ZrBr2 adsorbed on Si-terminated ZrSi2(021) (axes c < a < b); rev-vdW-DF2; smallest bond length between Zr of the adsorbate and Si of the surface 2.63 Å; shortest Zr-Zr bond length at the adsorbate/surface interface 3.37 Å; smallest bond length between Br of the adsorbate and Zr of the surface 2.96 Å; longest Zr-Br bond length in the adsorbate 2.62 Å